Computed values

optB86b-vdW predicts that InAlSb2 in R3m has a calculated energy band gap of 0.19 eV.

HSE12 gives HfPdZn4 in P4/mmm a calculated energy band gap of 0.00 eV.

r2SCAN+SOC predicts that Rh6ZnAgGa4 in I4/mmm, No. 139 has a calculated energy band gap of 0.00 eV.

r2SCAN+D3(BJ) gives AlZn3 in Pm-3m, No. 221 (lattice parameters set to AlPd3 values) a calculated energy band gap of 0.00 eV.